r2SCAN meta-GGA run on Lu2CdO4 (Fd-3m) finished: shear modulus = 56 GPa, Young's modulus = 147 GPa